Calculated properties

Q: What does r2SCAN meta-GGA give for the recoil ejection of SiO from the surface of Si₀.₅Ge₀.₅(100)-(2×1) with one H per dimer atom plus 6.5 additional O per nm² (collective outward-normal kick to SiO including bridging ligands, 1 Si-Ge, 2 Si-O and 1 O-Si surface bonds, Si 2.45 Å below the highest atom, 1.22 nm² cell, 0 K)?
A: The length of its Si-Ge bond to the surface (before the kick) is 2.31 Å, the mean length of its Si-O bonds to the surface (before the kick) is 1.63 Å, the length of its O-Si bond to the surface (before the kick) is 1.63 Å, the Si-O bond length within the group (before the kick) is 1.62 Å, the total Bader charge of the group (before the kick) is 0.96 e and the mean Bader charge of the O bonded to it (before the kick) is -1.63 e.